Simulation summary

compound & symmetry & case & theory & remark & result \\
\hline
HfZrPt2AlBi & I-4 & +1% [001] uniaxial strain & PET-OMAD-S+D3(BJ) (machine-learned potential) & - & E(ε) − E(0) 0.969 meV per atom; axial stress under uniaxial loading (tensile positive) 1.527 GPa \\
CsLaCdTe3 & Cmcm & -0.75% uniaxial strain along [100] & r2SCAN & - & E(ε) − E(0) 0.314 meV per atom; axial stress under uniaxial loading (tensile positive) -0.288 GPa \\
Pd7Al & I4/mmm & -0.8% isotropic strain within the (001) plane & MACE-MPA-0 (machine-learned potential) & - & E(ε) − E(0) 0.721 meV per atom; ⟨σ∥⟩ (tension positive) -0.982 GPa \\
CrMnPt6 & P4/mmm & -2% isotropic strain within the (110) plane & PBEsol & doubtful & E(ε) − E(0) 15.49 meV per atom \\